α-In2Se3 bilayer with inward-facing fourfold-coordinated sides along the AcBbA BcCaB → AcBbA CaAbC sliding path, sites lettered from the bottom, anions in capitals; rev-vdW-DF2 (remark: not checked against measurements; a layer's own planes slip at some shifts, so it may keep its form only by symmetry; sensitive to the choice of valence shells; a change to the β form may be easier than sliding); energy barrier for interlayer sliding 20.43 meV per unit cell; sliding energy barrier per unit area 1.433 meV/Å²